{"formula": "ruthenium thermal ALD on the Ru(0001) surface with alternating exposures to Ru(C₆H₆)(trimethylenemethane) and CH₃CH(CH₃)OH", "case": "doses: 10 Pa for 2 s then 100 Pa for 10 s, with 5 s purges, tmm: trimethylenemethane", "xc": "a mean-field microkinetic model on r²SCAN+rVV10//rev-vdW-DF2 (worse than guessing on published processes)", "remark": "this model missed its lab check; the model has no sink for the precursor's carbon, so any that stays limits growth; no growth of Ru, with solid C favoured; that may be false, as this functional puts deposition too far uphill", "net number of Ru atoms deposited per unit area per cycle at 100 °C [atoms/nm²]": 0.00, "net number of Ru atoms deposited per unit area per cycle at 200 °C [atoms/nm²]": 0.00, "net number of Ru atoms deposited per unit area per cycle at 300 °C [atoms/nm²]": 0.00, "net number of Ru atoms deposited per unit area per cycle at 400 °C [atoms/nm²]": 0.00}
{"formula": "monoclinic HfO2", "sg": "P21/c", "case": "Al on Hf's site next to Si on Hf's site, charge -1, C1 symmetry", "xc": "RPBE at r²SCAN's lattice", "average distance between the defect Si atom and 4 neighboring O atoms [Å]": 1.675}
{"formula": "gas-phase dissociative ionization e⁻ + Cr(acac)3 → Cr(acac)2⁺ + acac + 2 e⁻", "case": "acac: acetylacetonato", "xc": "ωB97M-V//ωB97X-D3(BJ)", "remark": "not checked against measurements", "thermochemical threshold at 0 K [eV]": 9.84}
{"formula": "Ti/o-HfO₂/Ti stack in short circuit ((001)-oriented Pca2_1 film, (0001)-oriented metal)", "case": "8 cation planes thick, hcp Ti strained to fit the film, abrupt single-domain model, polarization counted from cubic fluorite, at the interface that the polarization points away from", "xc": "r²SCAN+rVV10", "remark": "not checked against measurements", "number of contacts per unit area between film O and electrode Ti atoms [per nm²]": 22.9, "minimum distance between O in the film and Ti in the electrode [Å]": 2.07, "interatomic distance averaged over O(film)···Ti(electrode) contacts [Å]": 2.15, "number of contacts per unit area between film Hf and electrode Ti atoms [per nm²]": 28.0, "minimum distance between Hf in the film and Ti in the electrode [Å]": 2.91, "interatomic distance averaged over Hf(film)···Ti(electrode) contacts [Å]": 3.43}
{"formula": "a-InGaZnO (In:Ga:Zn = 2:2:1)", "case": "O atom (bonded to 2 Ga; 3.29 Å from the defect) at interstitial H (charge +1; as a hydroxyl; nearest metals Ga at 2.5 Å, Ga at 2.5 Å, In at 2.6 Å, Ga at 2.7 Å and In at 3.1 Å)", "xc": "r2SCAN", "remark": "such values missed their lab check; a learned potential made the glass", "¹⁷O quadrupole coupling constant (C_Q) [MHz]": -5.78, "quadrupole asymmetry parameter η": 0.72}
{"formula": "BaF₂(111) slab", "case": "reaction Ba* + F* + Hacac(g) → Ba(acac)* + HF(g) at a top Ba atom (originally bonded to 7 F), 1.48 nm² cell", "xc": "rev-vdW-DF2//r²SCAN+rVV10", "remark": "not checked against measurements", "energy of reaction for ligand uptake [eV]": 0.39}
{"formula": "indium(III) phosphide", "case": "Niᵢ defect, neutral, 1e20 defects/cm³", "xc": "PBEsol (partly with r²SCAN force constants) + T-matrix and Boltzmann transport", "remark": "the same calculation in r2SCAN missed its lab check", "average inverse relaxation time for phonon-defect scattering at 0.5 THz [ns⁻¹]": 0.048, "average inverse relaxation time for phonon-defect scattering at 1 THz [ns⁻¹]": 3.0, "average inverse relaxation time for phonon-defect scattering at 1.5 THz [ns⁻¹]": 73, "average inverse relaxation time for phonon-defect scattering at 2 THz [ns⁻¹]": 62, "average inverse relaxation time for phonon-defect scattering at 3 THz [ns⁻¹]": 62}
{"formula": "CH₄(ads) → CH₃(ads) + H(ads) on CoSi₂(110) with mixed Co/Si termination", "xc": "rev-vdW-DF2", "remark": "not checked against measurements", "reaction energy for separately adsorbed reactants and products [eV]": 0.05}
{"formula": "F-atom loss on electron ionization of gaseous TiFCl₃ (products: TiCl₃⁺ + F + 2 e⁻)", "xc": "CCSD(T)//ωB97X-D3(BJ)", "remark": "not checked against measurements; some of this molecule's thresholds have a large triples correction", "thermochemical threshold at 0 K [eV]": 14.44}
{"formula": "gaseous InF3(CO)", "case": "name: carbonyltrifluoroindium", "xc": "ωB97M-V//ωB97X-D3(BJ)", "remark": "not checked against measurements", "vertical ionisation energy (VIE) [eV]": 13.47, "adiabatic ionization energy (rearranged cation) [eV]": 11.70, "EA (vertical) [eV]": 0.51}
{"formula": "YNi₂B₂", "sg": "No. 15", "case": "r2SCAN structure, axes b < c < a", "xc": "r²SCAN + Boltzmann transport with a constant relaxation time", "remark": "this method missed its lab check on Hall coefficients for a constant mean free path; so anisotropic that a polycrystal's value can lie far from the mean", "ordinary ⟨RH⟩ (295 K, B → 0, orientation average) [×10⁻¹⁰ m³/C]": 1.06}
{"formula": "N₂O on beta-Si₃N₄ (0001) having 6.0 OH/nm² plus 6.0 NH/nm²", "case": "coverage 0.67 per nm², intact", "xc": "rev-vdW-DF2//r²SCAN+rVV10", "remark": "not checked against measurements; the surface is metastable, as it has a lower form", "Ead (negative values indicate attraction to the surface) [eV]": -0.22}
{"formula": "freestanding anatase-phase (I41/amd) TiO₂ nanosheet with (100) faces and 4 cation layers", "case": "bare", "xc": "r²SCAN+rVV10", "remark": "not checked against measurements", "interlayer spacing between cation layers 1 and 2 (numbered from the surface, averaged over both faces) [Å]": 1.481, "interlayer spacing between cation layers 2 and 3 (numbered from the surface, averaged over both faces) [Å]": 2.293}
{"formula": "an antiparallel bilayer of SnS2 sliding from AbC AcB to AbC BaC stacking", "case": "under a vertical pressure of 1 GPa, sites lettered from the bottom, anions in capitals", "xc": "optB86b-vdW", "remark": "not checked against measurements; sensitive to the choice of valence shells", "line energy of a shear domain wall in the Frenkel-Kontorova model [eV/nm]": 0.927, "tensile-type domain boundary energy (Frenkel-Kontorova) [eV/nm]": 1.502, "tensile soliton width (Frenkel-Kontorova model) [nm]": 4.55}
{"formula": "α-quartz silicon dioxide", "sg": "No. 154", "case": "nearest-neighbor C_{Si}–V_{Si} pair, charge 0, C1 symmetry, local vibrational mode: the 4th highest of 5, in a phonon gap", "xc": "r2SCAN", "remark": "its lab check passed, but had no case like this; may depend on the cell's size and k-points; may lie within the host's longitudinal optical band", "¹²C→¹³C isotope shift of the harmonic frequency for the defect's C atom [cm⁻¹]": -3.6, "isotopic shift in harmonic frequency when the defect's ¹⁶O is replaced by ¹⁸O [cm⁻¹]": -8.5}
{"formula": "In2O3 (Ia-3) with La on 6.25% of the In sites (1.9×10²¹ cm⁻³)", "case": "periodic array of neutral dopants, site beside 6 O, at the undoped r2SCAN lattice, site symmetry 2, no spin-orbit coupling", "xc": "TASK on r²SCAN geometries", "remark": "not checked against measurements; another form is close in energy, and other methods may prefer it", "v_doped/v_undoped (conduction band velocity, supercell folding corrected, at the filling level for one electron per dopant)": 1, "spectral weight retained by the unfolded CB at the energy that one electron per dopant would fill it to [%]": 92, "La character of the CB (at EF for 1 e⁻ per dopant) [%]": 0.9, "contribution of the replaced host atom to the conduction band before doping, at the Fermi level for one electron per dopant [%]": 3.3}
{"formula": "gaseous [LiH]2", "case": "name: lithium hydride dimer", "xc": "r²SCAN-D4//ωB97X-D3(BJ)", "remark": "not checked against measurements", "vertical ionisation energy (VIE) [eV]": 7.98, "adiabatic ionization energy [eV]": 6.81}
{"formula": "180° domain wall on the (31-40) plane in wurtzite CdS", "case": "an IDB* with a kink every 3½ cells, whose step moves those kinks, at -3% biaxial strain across the polar axis", "xc": "HSE06 on r²SCAN+rVV10 geometries", "remark": "not checked against measurements; small changes of the gap are unreliable", "computed electronic band gap (of a single domain, on the supercell's k-mesh) [eV]": 2.11, "computed electronic band gap (with the walls, on the supercell's k-mesh) [eV]": 2.15, "valence band maximum referenced to the monodomain VBM [eV]": 0.02, "conduction band minimum relative to that of a single domain [eV]": 0.06}
{"formula": "gaseous GaMe(OEt)", "case": "name: ethoxo(methyl)gallium", "xc": "ωB97X-D3(BJ)", "Hirshfeld charge on Ga [e]": 0.37, "methyl ligand charge (Hirshfeld) [e]": -0.11, "Hirshfeld partial charge of the ethoxo group [e]": -0.26, "Hirshfeld spin population on the Ga atom": 0.70, "Hirshfeld spin population of the methyl group": 0.19, "Hirshfeld spin population on the ethoxy ligand": 0.12}
{"formula": "Ir substituting for Ti in amorphous Ti₃₅Al₁₅N₅₀", "case": "mean over sites", "xc": "RPBE on r²SCAN geometries", "remark": "not checked against measurements; a learned potential made the glass; some hops don't start from their lowest state; some hops differ from the host atom's; sites were chosen for an easy hop of the host's atom", "vacancy binding energy, Eb, with a neighbouring Ti vacancy (positive if attractive) [eV]": 0.02, "excess activation energy of vacancy-mediated hopping over Ti's own (hop barrier difference less vacancy binding) [eV]": 0.01}
{"formula": "La-doped polar orthorhombic Hf₀.₅Zr₀.₅O₂ (Pca2₁) with La on 6.25% of cation sites and charge-compensating vacancies on 1.56% of O sites", "case": "(111) film at 0% biaxial strain, one quasi-random Hf15Zr15La2O63 cell, lowest unconstrained path found for polarization reversal in 32 formula units", "xc": "r²SCAN+rVV10", "transition-state cell volume normalized per cation site [Å3]": 33.94, "computed electronic band gap (at the transition state) [eV]": 4.15}
{"formula": "germanium", "case": "S_{Ge} defect, net spin 1 μB at charge +1 and 0 μB at charge 0", "xc": "HISS + one-dimensional multiphonon theory with HSE06 coupling", "remark": "it has rearranged away from the named sites; one vibration describes it poorly; such values missed their lab check badly, and real capture can be far faster", "direct multiphonon-emission cross section for valence-band hole capture at 300 K, q = 0 [cm²]": 2.3e-14}
{"formula": "gas-phase reaction GeH4 + H2O → GeH3(OH) + H2", "xc": "PBE0-D3(BJ)", "remark": "not checked against measurements; the barrier from the reactants' complex may be much higher", "one-step activation enthalpy at 298 K relative to the separated reactants [kJ/mol]": 184.9, "entropy of activation at 298 K and 1 bar (elementary step, from separated reactants) [J/(mol K)]": -118}
{"formula": "wurtzite GaN with Zn on 16.7% of the cation sites and Si on 16.7% of the cation sites", "case": "stress-free, one quasi-random Ga32Zn8Si8N48 cell", "xc": "r²SCAN+rVV10", "remark": "not checked against measurements", "open-circuit LA velocity along c, vL^D [km/s]": 8.35}